According to r2SCAN shifted to the HSE06 gap, ordered Rb1.5Na0.5CrO4 (space group No. 164) has a zero-frequency electronic refractive index of 1.84, a high-frequency dielectric constant ε∞ of 3.37, a n(589 nm) of 1.89, an optical anisotropy Δn in the long-wavelength limit of 0.035, a 589 nm birefringence of 0.038 and a reciprocal dispersive power of 21. At the r2SCAN+U shifted to the HSE06 gap level, CrPaGe2O8 (space group No. 119) shows a zero-frequency electronic refractive index of 2.06, a high-frequency dielectric constant ε∞ of 4.24, a n(589 nm) of 2.13, an optical anisotropy Δn in the long-wavelength limit of 0.004, a 589 nm birefringence of 0.021 and a reciprocal dispersive power of 17. According to r2SCAN shifted to the HSE06 gap, ordered Cd0.5Zn0.5O (space group No. 156) has a zero-frequency electronic refractive index of 2.19, a high-frequency dielectric constant ε∞ of 4.80, a n(589 nm) of 2.40, an optical anisotropy Δn in the long-wavelength limit of 0.003, a 589 nm birefringence of 0.126 and an absorption threshold for vertical transitions at α = 1 μm⁻¹ of 1.57 eV. According to r2SCAN+U shifted to the HSE06 gap, Cr3W(PO4)6 (space group No. 1) has a zero-frequency electronic refractive index of 2.07, a high-frequency dielectric constant ε∞ of 4.29, a n(589 nm) of 2.77, an optical anisotropy Δn in the long-wavelength limit of 0.076, a 589 nm birefringence of 0.205 and an absorption threshold for vertical transitions at α = 1 μm⁻¹ of 2.11 eV. At the r2SCAN shifted to the HSE06 gap with spin–orbit coupling level, K3YBi2Se6 (space group C2/m) shows a zero-frequency electronic refractive index of 2.82, a high-frequency dielectric constant ε∞ of 7.93, a n(589 nm) of 3.69, an optical anisotropy Δn in the long-wavelength limit of 0.322, a 589 nm birefringence of 0.863 and an absorption threshold for vertical transitions at α = 1 μm⁻¹ of 2.11 eV. At the r2SCAN+rVV10 shifted to the HSE06 gap level, HgInSCl (space group No. 160) shows a zero-frequency electronic refractive index of 2.44, a high-frequency dielectric constant ε∞ of 5.96, a n(589 nm) of 2.83, an optical anisotropy Δn in the long-wavelength limit of 0.067, a 589 nm birefringence of 0.113 and an absorption threshold for vertical transitions at α = 1 μm⁻¹ of 1.93 eV. At the r2SCAN shifted to the HSE06 gap level, CdSO3-II shows a zero-frequency electronic refractive index of 1.75, a high-frequency dielectric constant ε∞ of 3.08, a n(589 nm) of 1.78, an optical anisotropy Δn in the long-wavelength limit of 0.054, a 589 nm birefringence of 0.056 and a reciprocal dispersive power of 42. According to r2SCAN shifted to the HSE06 gap, InIrSe3 (space group No. 12) has a zero-frequency electronic refractive index of 3.40, a high-frequency dielectric constant ε∞ of 11.5, a n(589 nm) of 4.44, an optical anisotropy Δn in the long-wavelength limit of 0.267, a 589 nm birefringence of 0.686 and an absorption threshold for vertical transitions at α = 1 μm⁻¹ of 1.66 eV. According to r2SCAN+rVV10 shifted to the HSE06 gap, Na2InAlTe4 (space group I-4) has a zero-frequency electronic refractive index of 2.42, a high-frequency dielectric constant ε∞ of 5.84, a n(589 nm) of 2.66, an optical anisotropy Δn in the long-wavelength limit of 0.081, a 589 nm birefringence of 0.058 and an absorption threshold for vertical transitions at α = 1 μm⁻¹ of 2.69 eV. At the r2SCAN+rVV10 shifted to the HSE06 gap level, C15H16O4S (space group No. 2) shows a zero-frequency electronic refractive index of 1.74, a high-frequency dielectric constant ε∞ of 3.04, a n(589 nm) of 1.78, an optical anisotropy Δn in the long-wavelength limit of 0.270, a 589 nm birefringence of 0.301 and a reciprocal dispersive power of 25. According to r2SCAN+rVV10 shifted to the HSE06 gap, CsUPo2 (space group No. 194) has a zero-frequency electronic refractive index of 2.64, a high-frequency dielectric constant ε∞ of 6.98, a n(589 nm) of 2.38, an optical anisotropy Δn in the long-wavelength limit of 0.279, a 589 nm birefringence of 0.146 and an absorption threshold for vertical transitions at α = 1 μm⁻¹ of 1.24 eV. At the r2SCAN shifted to the HSE06 gap level, LiTl(CO3)2 (space group No. 148) shows a zero-frequency electronic refractive index of 1.88, a high-frequency dielectric constant ε∞ of 3.53, a n(589 nm) of 1.93, an optical anisotropy Δn in the long-wavelength limit of 0.267, a 589 nm birefringence of 0.295 and a reciprocal dispersive power of 23. At the r2SCAN+rVV10 shifted to the HSE06 gap level, VW2Se2S4 (space group No. 156) shows a zero-frequency electronic refractive index of 3.42, a high-frequency dielectric constant ε∞ of 11.7, a n(589 nm) of 3.76, an optical anisotropy Δn in the long-wavelength limit of 0.826, a 589 nm birefringence of 0.926 and an absorption threshold for vertical transitions at α = 1 μm⁻¹ of 1.39 eV. According to r2SCAN+rVV10 shifted to the HSE06 gap, SbAsTe3 (space group No. 12) has a zero-frequency electronic refractive index of 5.70, a high-frequency dielectric constant ε∞ of 32.5, a n(589 nm) of 5.28, an optical anisotropy Δn in the long-wavelength limit of 1.462, a 589 nm birefringence of 1.660 and an absorption threshold for vertical transitions at α = 1 μm⁻¹ of 0.65 eV. At the r2SCAN+U+rVV10 shifted to the HSE06 gap level, Tl3Mn2SnCl9 (space group No. 164) shows a zero-frequency electronic refractive index of 2.02, a high-frequency dielectric constant ε∞ of 4.07, a n(589 nm) of 2.09, an optical anisotropy Δn in the long-wavelength limit of 0.021, a 589 nm birefringence of 0.021 and a reciprocal dispersive power of 19. According to r2SCAN shifted to the HSE06 gap, GaCrS3 (space group No. 15) has a zero-frequency electronic refractive index of 2.76, a high-frequency dielectric constant ε∞ of 7.63, a n(589 nm) of 3.15, an optical anisotropy Δn in the long-wavelength limit of 0.071, a 589 nm birefringence of 0.073 and an absorption threshold for vertical transitions at α = 1 μm⁻¹ of 2.17 eV.